crystal; space group; case; theory; remark; result
amorphous SiO2 with 4.1 OH per nm²; -; "C atom (in C8H26N4Zr; bonded to 3 H and N; one of 8 alike) of reacted Zr(NMe2)4 (turned into C8H26N4Zr (with H2 from the slab, on O)), coverage 0.69 per nm²"; HSE06 ΔSCF on r2SCAN+rVV10 geometries; "not checked against measurements; one small patch, and a learned potential made the glass; the surface is metastable, as it has a lower form; other products may be lower"; ΔEb(C 1s) vs. gas-phase Zr[N(CH3)2]4 (C bonded to 3 H and N) 0.41 eV
bare Cu(111); -; "C atom (bonded to 2 F and C, and to Cu of the surface; one of 2 alike) of intact adsorbed hexafluorobutadiene, coverage 1.14 per nm²"; RPBE ΔSCF on r2SCAN+rVV10 geometries; not checked against measurements; vacuum-referenced C 1s binding-energy shift (work function of the adsorbate-free surface added) vs. gas-phase C4F6 (C bonded to 2 F and C) -3.66 eV
clean NiSi(010) slab (Miller indices referred to the Pnma cell with b shortest); -; "C atom (bonded to 3 H and C; one of 2 alike) of intact adsorbed HNEt2, at a coverage of 0.89/nm²"; r2SCAN ΔSCF on r2SCAN+rVV10 geometries; "not checked against measurements; the thin slab distorts; the surface is metastable, as it has a lower form; the hole is probably overscreened in this small cell"; "core-level C 1s binding-energy shift (relative to C bonded to 3 H and C in gaseous HNEt2, after adding the adsorbate-free surface's work function) -0.38 eV; final-state (screening) part of the C 1s shift (relative to C bonded to 3 H and C in gaseous HNEt2, after adding the adsorbate-free surface's work function) -2.04 eV"
clean (110) surface of RuAl; -; "C atom (in C8H12Pt; bonded to H and 2 C, and to Ru of the surface; C-C 1.46 to 1.47 Å, C-surface Ru 2.16 Å) of reacted Pt(MeCp)Me3 (split into C8H12Pt (on Al and Ru), CH3 (on Al and Ru) and H (on Ru)), at a coverage of 1.00/nm²"; r2SCAN ΔSCF on r2SCAN+rVV10 geometries; "not checked against measurements; other products may be lower"; "core-level C 1s binding-energy shift (relative to C bonded to H, 2 C and Pt in gaseous Pt(MeCp)Me3, 1.43, 1.43 and 2.33 Å from its heavy neighbours, after adding the adsorbate-free surface's work function) -0.80 eV; initial-state part of the C 1s shift (relative to C bonded to H, 2 C and Pt in gaseous Pt(MeCp)Me3, 1.43, 1.43 and 2.33 Å from its heavy neighbours, after adding the adsorbate-free surface's work function) 1.84 eV; final-state (screening) part of the C 1s shift (relative to C bonded to H, 2 C and Pt in gaseous Pt(MeCp)Me3, 1.43, 1.43 and 2.33 Å from its heavy neighbours, after adding the adsorbate-free surface's work function) -2.64 eV"
clean (110) surface of tungsten; -; "C atom (bonded to 3 H and C; one of 3 alike) of intact adsorbed (2,4-dimethylpentadienyl)(ethylcyclopentadienyl)ruthenium, at a coverage of 0.88/nm²"; r2SCAN ΔSCF on r2SCAN+rVV10 geometries; "not checked against measurements; partly dissociated, with a bond stretched by over 18%"; "core-level C 1s binding-energy shift (relative to C bonded to 3 H and C in gaseous Ru(EtCp)(dmpd), 1.50 Å from its heavy neighbour, after adding the adsorbate-free surface's work function) -0.30 eV; initial-state part of the C 1s shift (relative to C bonded to 3 H and C in gaseous Ru(EtCp)(dmpd), 1.50 Å from its heavy neighbour, after adding the adsorbate-free surface's work function) 1.65 eV; final-state (screening) part of the C 1s shift (relative to C bonded to 3 H and C in gaseous Ru(EtCp)(dmpd), 1.50 Å from its heavy neighbour, after adding the adsorbate-free surface's work function) -1.95 eV"
hydroxylated monoclinic HfO2(-111), with 2.3 terminal OH and 2.3 bridging OH per nm²; -; "C atom (in C8H21HfN2O; bonded to 2 H, N and C; one of 4 alike) of the adsorbed product of the step O-Hf(NEt2)3* + H2O → O-Hf(NEt2)2(OH)* + HNEt2 (earlier: Hf(NEt2)4 binds at O-H and loses NEt2 as HNEt2), coverage 0.76 per nm²"; PBEsol ΔSCF on r2SCAN+rVV10 geometries; "not checked against measurements; the product may have lower forms"; core-level C 1s binding-energy shift (relative to C bonded to 2 H, N and C in gaseous Hf(NEt2)4) 0.10 eV
hydroxylated α-Al2O3(0001) termination with 15.3 μ-OH/nm²; -; "C atom (in C13H17HfO; bonded to 3 H and C; C-C 1.50 Å) of the adsorbed product of the step O-H* + Hf(MeCp)2Me(OMe) → O-Hf(MeCp)2(OMe)* + CH4, at a coverage of 0.73/nm²"; HSE06 ΔSCF on r2SCAN+rVV10 geometries; "not checked against measurements; the product may have lower forms"; core-level C 1s binding-energy shift (relative to C bonded to 3 H and C in gaseous Hf(MeCp)2Me(OMe)) -1.19 eV
clean (110) surface of molybdenum; -; "C atom (bonded to O and Mo; one of 3 alike) of intact adsorbed Mo(CO)6, at a coverage of 0.89/nm²"; PBEsol ΔSCF on r2SCAN+rVV10 geometries; "not checked against measurements; partly dissociated, with a bond stretched by over 18%"; chemical shift ΔEb of the C 1s photoelectron line after adding the work function of the surface without adsorbates, taking C attached to O and Mo in gas-phase Mo hexacarbonyl as zero -2.61 eV
OH- and H-passivated Si(100)-2×1 (one of each per dimer, OH lining one side of the row and H the other); -; "C atom (in C6H19N3Sn; bonded to 3 H and N; one of 6 alike) of reacted Sn(NMe2)4 (split into C6H19N3Sn (with H from the slab, on Si) and C2H6N (on Si)), at a coverage of 0.85/nm²"; PBEsol ΔSCF on r2SCAN+rVV10 geometries; "not checked against measurements; other products may be lower"; C 1s binding energy shift with respect to C bound to 3 H and one N in gas-phase TDMASn -0.51 eV
Ru(0001) slab with an ordered (2×2) overlayer of O adatoms in threefold hcp positions (¼ monolayer); -; "C atom (bonded to 3 H and C; one of 3 alike) of intact adsorbed tBuOH, at a coverage of 0.99/nm²"; PBEsol ΔSCF on r2SCAN+rVV10 geometries; "not checked against measurements; the hole is probably overscreened in this small cell"; core-level C 1s binding-energy shift (relative to C bonded to 3 H and C in gaseous tBuOH, after adding the adsorbate-free surface's work function) -0.52 eV
β-Si3N4; P63/m; C on Si's site next to interstitial H, charge -3, atom: C with 1 H at 1.07 Å, 2 N at 1.51 to 1.53 Å and 1 Si at 2.00 Å, part of the defect; PBEsol ΔSCF on r2SCAN geometries; such values missed their lab check; C 1s BE shift referenced to the carbon-on-silicon defect with charge 0 -6.13 eV
clean (111) surface of iridium; -; "C atom (in C2H6NSi; bonded to 3 H and N; one of 2 alike) of reacted SiH3(NMe2) (split into C2H6NSi (on Ir) and 3 × H (on Ir)), at a coverage of 0.98/nm²"; RPBE ΔSCF on r2SCAN+rVV10 geometries; "not checked against measurements; other products may be lower; the hole is probably overscreened in this small cell; a charge-transfer final state, so the main line may lie higher"; core-level C 1s binding-energy shift (relative to C bonded to 3 H and N in gaseous SiH3(NMe2), after adding the adsorbate-free surface's work function) -0.08 eV
SiO2 on the polar planes of SiC (4H polytype, model 2); -; "C atom (bonded to 3 Si at 1.99 to 2.00 Å; 0.0 Å from the defect's centre; 0.4 Å into the amorphous SiO2 from the interface at the Si face (0001) of 4H-SiC) at a C dangling bond (backed by three Si, a C adatom over a second-layer C) (charge 0; spin moment 1 μB; 0.4 Å into the amorphous SiO2 from the interface at the Si face (0001) of 4H-SiC) in a stack"; HSE06 ΔSCF; "atoms' shifts narrowly missed their lab check; one small model of the interface; the mean of any spin-split line; includes this model's interface dipole"; C 1s core-level shift (CLS) referenced to the average binding energy inside the 4H-SiC with the defect absent 0.55 eV